DFT results

According to r2SCAN meta-GGA, intermetallic VWCu2 (Cmmm) has a formation energy from the elements of 0.26 eV per atom.